First-principles data

| compound | space group | functional | magnetic moment [μB/atom] |
|---|---|---|---|
| Cs2BiAlO4 | Pmn21 | DFT-r2SCAN | 0.0 |
| Cs$_{2}$InGaBr$_{6}$ | Fm$\bar{3}$m, no. 225 | DFT-r2SCAN | 0.0 |
| MgCrNb$_{2}$O$_{6}$ | R3, no. 146 | DFT-r2SCAN | 0.0 |
| Li$_{3}$IrO$_{4}$ | P2/c, no. 13 | DFT-PBE | 0.0 |